Calculated properties

Calculations on YbNiSi2 [Cmcm] with r2SCAN yield a magnetic moment per atom of 0.00 μB per atom.